* elementary step COH* + * → CO* + H* on Ir(211): rev-vdW-DF2 (remark: not checked against measurements) reaction energy (each species adsorbed separately) -1.14 eV
* clean Mo(110) surface, reaction NH3 → NH2* + H*, surface cell area 1.12 nm²: optB88-vdW//r²SCAN+rVV10 (remark: not checked against measurements) reaction energy (from the separated reactants to the adsorbed products, with the surface annealed) -1.96 eV
* dehydrated surface of amorphous SiO2 bearing strained, exposed Si centers and 1.4 free OH groups per square nanometer, reaction BCl3 → BCl2* + Cl* (opening one of the surface's Si-O bonds), surface cell area 1.45 nm²: ωB97M-V//r²SCAN+rVV10 (remark: not checked against measurements; one patch of a glass that a learned potential made; the slab has a lower form) reaction energy (from the separated reactants to the adsorbed products) -1.85 eV
* reaction WCp2* + H* → W(Cp)* + CpH* on W(110): RPBE//rev-vdW-DF2 (remark: this method puts whole depositions too far uphill) reaction energy (each species adsorbed separately) 0.26 eV
* reaction CH3OH* → CH3* + OH* on Ru(0001) precovered with 1.9 (EtCp) per nm², supercell area of 1.59 nm²: r²SCAN+rVV10//rev-vdW-DF2 (remark: not checked against measurements) reaction energy (each species adsorbed separately) -1.05 eV
* Rh(111) clean surface, reaction B2H6 → H* + B2H5* (dissociative adsorption), 0.99 nm² supercell: RPBE//r²SCAN+rVV10 (remark: not checked against measurements; its electronic state is in doubt; other bonds change too; r2SCAN+rVV10's magnetism here may be an artefact) reaction energy (from the separated reactants to the product) -0.88 eV
* *AlFI2 → *AlFI + *I on the Al/Rh-terminated RhAl(110) facet: optB88-vdW//rev-vdW-DF2 (remark: this method puts whole depositions too far uphill; a bond is so stretched that an adsorbate may be little more than its pieces; a pose with a barely broken bond is lower) reaction energy (each species adsorbed separately) -0.07 eV
* WO2F2* → WOF2* + O* on the Si-terminated tetragonal WSi2(112) surface: RPBE//rev-vdW-DF2 (remark: this method puts whole depositions too far uphill; the surface itself rearranges) reaction energy (each species adsorbed separately) 1.03 eV
* the reaction HCl* + O* → OH* + Cl* on Ni/Si-terminated NiSi(111): RPBE//rev-vdW-DF2 (remark: not checked against measurements) reaction energy (each species adsorbed separately) -1.47 eV
* the reaction cyclo[CH(SiI)CHCHCHCH]* → cyclo[CH(Si)CHCHCHCH]* + I* on Si-terminated CoSi2(111): RPBE//rev-vdW-DF2 (remark: not checked against measurements) reaction energy (each species adsorbed separately) -0.79 eV
* the reaction CH3C(CH3)CH3* → CH3CCH3* + CH3* on N/Ti-terminated TiN(100): RPBE//rev-vdW-DF2 (remark: not checked against measurements) reaction energy (each species adsorbed separately) 1.42 eV
* reaction SiOCH(CH2N(CH3)2)(CH3)* → dmap* + Si* on Si-terminated NiSi2(111), dmap: 1-dimethylamino-2-propoxide: r²SCAN+rVV10//rev-vdW-DF2 (remark: not checked against measurements) reaction energy (each species adsorbed separately) -0.64 eV
* MoI* dissociation to Mo* and I* on the Si-terminated Mo3Si(110) surface: optB88-vdW//rev-vdW-DF2 (remark: this method puts whole depositions too far uphill) reaction energy (each species adsorbed separately) 0.76 eV
* surface reaction MoI4_ads → MoI3_ads + I_ads on tetragonal MoSi2(110) terminated by both Mo and Si atoms: rev-vdW-DF2 (remark: this method puts whole depositions too far uphill) reaction energy (each species adsorbed separately) 0.32 eV
* amorphous Hf2Si2O5N2 network, reaction Hf-O + HF → Hf-F + H-O of one molecule with one Hf-O bond, one site chosen for a low-lying TS, d(Hf–O) = 2.02 Å, ∠Hf–O–Hf = 104°, 6 O on the attacked Hf, 2 Hf on the leaving O: PBE0-D3(BJ) on r²SCAN+rVV10 geometries (remark: the same calculation in r2SCAN+rVV10 missed its lab check on reaction energies; a learned potential made the glass; other bonds change too; the search is unsure in glasses with a metal; the molecule falls apart with no barrier; the attacked bond doesn't fully break; includes a lasting rearrangement of the glass) reaction energy (from the free gas and the empty glass, negative if favourable) -2.03 eV
* a-HfO2 with an OH site density of 6.7 sites/nm², reaction O-H* + HfCl4 → O-HfCl3* + HCl at a full inhibitor layer of benzenethiol (bound by PhSH + OH* → C6H5S* + H2O; 4.2 per nm²), less one molecule per cell,, surface cell area 1.19 nm²: HSE06-D3(BJ)//r²SCAN+rVV10 (remark: not checked against measurements; one patch of a glass that a learned potential made) reaction energy (from the separated reactants to the separated products) 0.47 eV
* clean Cu(111) surface, reaction Zr(NMe2)4 → C8H23N4Zr* + H* (by C-H scission; Zr(NMe2)4 = tetrakis(dimethylamido)zirconium) at a full inhibitor layer of butanethiol (bound by BuSH → C4H9S* + ½ H2; 6.1 per nm²), less one molecule per cell,, surface cell area 1.48 nm²: rev-vdW-DF2//r²SCAN+rVV10 (remark: not checked against measurements; a product has no bond to the surface, and might desorb) reaction energy (from the separated reactants to the adsorbed products) 0.78 eV
* HI* dissociation to H* and I* on the Al-terminated Al3Ta(110) surface: rev-vdW-DF2 (remark: not checked against measurements) reaction energy (each species adsorbed separately) -1.38 eV
* a-Si3N4 slab terminated by NH2 (4.3 nm⁻²) and NH (4.3 nm⁻²), reaction N-H* + TiBr4 → N-TiBr3* + HBr, surface cell area 1.16 nm²: optB88-vdW//r²SCAN+rVV10 (remark: not checked against measurements; its edge-sharing tetrahedra may be unusually reactive; one patch of a glass that a learned potential made; the slab has a lower form) reaction energy (from the separated reactants to the separated products) -0.40 eV